DFT results

Task: estimate the optB88-vdW//rev-vdW-DF2 result for SiH3SiHSiH3* on iPr-amd-precovered Si-terminated CoSi2(111) (1.3 iPr-amd per nm²) (1.49 nm² cell, iPr-amd: N,N'-diisopropylacetamidinate) (remark: the same calculation in rev-vdW-DF2 missed its lab check on clean surfaces; an adsorbed state may be short-lived; a bond is so stretched that an adsorbate may be little more than its pieces; the clean surface was searched harder than the layer; the clean surface's cell may differ in width).
Answer: change in adsorption energy from the clean surface (positive if weaker) 0.51 eV

Task: estimate the r²SCAN+rVV10//rev-vdW-DF2 result for adsorbed COOH on Me-amd-precovered (2.5 nm⁻²) Rh(111) (1.57 nm² cell, Me-amd: N,N'-dimethylacetamidinate) (remark: the same calculation in rev-vdW-DF2 missed its lab check on clean surfaces; the slab's lower magnetic state isn't used; the clean surface's cell may differ in width).
Answer: change in adsorption energy from the clean surface (positive if weaker) -0.32 eV